Simulation summary

tetragonal SSiU (space group P4/nmm), neutral vacant S site ($\mathrm{Va_{S}}$), 24 atoms per supercell / HSE06 / electronic density of states near the Fermi level (within about 0.4 eV) 0.353 states/eV per atom / spin polarization ratio near the Fermi energy 31.99 % / total magnetic moment per cell 18.48 μB / highest spin magnetic moment among all atomic sites 1.945 μB
orthorhombic Cd$_3$SSe$_2$TeZn (space group Amm2) / r2SCAN / bulk modulus K 51 GPa
monoclinic CaHf$_4$O$_{12}$Sr$_3$ (space group Pm), Sc replacing Hf ($\mathrm{Sc_{Hf}}$) (site 2 of 2), site fraction 1/8 / r2SCAN / lattice parameter along the a axis 5.713 Å / lattice parameter b 8.125 Å / cell parameter along the c axis 5.786 Å / mean distance between the dopant and its 6 nearest neighbours 2.101 Å / volumetric strain based on volume per atom 0.021 %
tetragonal N$_2$OZr$_2$ (space group I4/mmm), neutral vacant N site ($\mathrm{Va_{N}}$), 25-atom simulation cell, with respect to the elemental phases / SevenNet-0+D3(BJ) (machine-learned potential) / formation energy E$_f$ 4.1 eV
tetragonal barium thioaluminate (BaAl$_2$S$_4$) (space group P4/nbm) / PBEsol / cell volume per atom 25 Å³/atom
orthorhombic MgSnSr (space group Pnma), (001) face, d$_{slab}$ = 8.7 Å / r2SCAN / valence band maximum below the vacuum level 2.5 eV
orthorhombic RuScTa$_2$ (space group Immm), (010) face, d$_{slab}$ = 6.7 Å / HISS / vacuum work function 4.6 eV
D022 TaNi3 (space group I4/mmm), (100) surface, 3.6 Å film / vdW-DF2 (remark: doubtful: it includes the strain energy of another functional's geometry) / surface energy γ 2.1 J m-2